## YSc$_4$InN$_6$ (Cm), +3.6% [010]/[001] shear strain
r2SCAN results
E$_{strain}$: 6.858 meV per atom
shear stress σ$_s$: 5.015 GPa

## C-type scandium(III) oxide, +3.38% [001]/[110] shear strain
rigid-ion Morse (force field) results
E$_{strain}$: 4.297 meV per atom
shear stress σ$_s$: 3.378 GPa